DFT results

r2SCAN meta-GGA run on Cs3GaS3 [C2/m, #12], (11-2) slab finished: surface energy σ = 0.2 J/m^2